Task: estimate the HSE result for CdZnGe4O10 [Amm2] (-0.8% biaxial strain in the (001) plane).
Answer: calculated smallest direct gap 3.056 eV